Crystal, Symmetry, Case, Method, Calculated band gap [eV], measured
CdBaGeS₄, P2₁/m, -, DSH, 3.53, "CdBaGeS4 (orthorhombic, Fdd2): band gap 2.58 eV"
Hf2TaGe2, P4/mbm, -, optB88-vdW, 0.00, -
SnZrO₄, Pmmm, -, DFT-r2SCAN, 2.59, -
BiY₂C₂, I4/mmm, cell parameters taken from Y₂BiO₂, DFT-HSE06, 0.00, -
Ru₃Mo₂W₃, Pm, 20 GPa, DFT-HSE06, 0.00, -
C₁₈H₁₄N₂S₄, P2₁/c, -1% biaxial strain parallel to (100), HSE06+D3(BJ), 2.94, -
AlInSrS₄, P4/nbm, -, SCAN0, 4.27, -
SnZn₄Te₄Se, Cm, -, HSEsol, 1.53, -
Bi₄AgNi, P4/mmm, -, DFT-PBEsol, 0.00, -
IrAgS₂, P-3m1, -, HISS, 1.96, -
CH₇Al₃O, P-1, cell parameters taken from CH₇Ga₃O, HSE06+D3(BJ), 3.01, -
ZrSiO₄ (zirconium(IV) silicate), Cmmm, -, QSGW, 4.44, ZrSiO4 (phase not stated): band gap 6.5 eV (approximate)